{"formula": "amorphous 83ZrO2–17HfO2 (mol%)", "xc": "r2SCAN+rVV10", "remark": "a learned potential made the glass", "density [g/cm³]": 6.093, "Young's modulus [GPa]": 143, "mean coordination of the cations": 6.50, "mean bond length [Å]": 2.124, "formation energy [eV/atom]": -3.67}
{"formula": "a-Al0.45Sr0.27Si0.23Ba0.05O0.853N0.401", "xc": "r2SCAN", "remark": "a learned potential made the glass", "static dielectric constant": 10.7}
{"formula": "amorphous 73.8GeO2–2.6La2O3–23.6TeO2 (mol%)", "xc": "r2SCAN+rVV10", "remark": "a learned potential made the glass", "density [g/cm³]": 4.534, "Young's modulus [GPa]": 56.9, "mean coordination of the cations": 4.27, "mean bond length [Å]": 1.859, "formation energy [eV/atom]": -1.67}
{"formula": "a-Ge5S60Se35", "xc": "r2SCAN with HSE06's shift", "remark": "a learned potential made the glass; this method failed a lab check: Tauc gap, between like materials", "computed Tauc gap [eV]": 2.05}